Calculated properties

Cs2CrCl6 (space group Fm-3m) was studied in r2SCAN+rVV10, where its E_f equals -1.83 eV atom⁻¹.
Pr4Sc3Rh5O18 (space group P2_1) was studied in r2SCAN, where its E_f equals -2.55 eV atom⁻¹.
K2Th2P3F (space group R3m) was studied in r2SCAN, where its atomic volume equals 28.4 A^3/atom.
Within r2SCAN, RhSbS (space group P213) is found to have an atomic volume of 18.6 A^3/atom.
K6ZrTi2O9 (space group Cm) was studied in HSE06, where its calculated energy band gap equals 5.32 eV.
Within HSE06, LiAgO (space group Cmme) is found to have a calculated lowest direct bandgap of 2.79 eV.
Within r2SCAN, for the best-conducting or the mean polarisation, BaCd2Pb2 (space group I4/mmm) is found to have a lowest plasmon energy ħω_p (highest-conductivity or averaged polarization) of 9.34 eV.
RbLiCl2 (space group Cmcm) was studied in HSE06, where its calculated lowest direct bandgap equals 6.61 eV.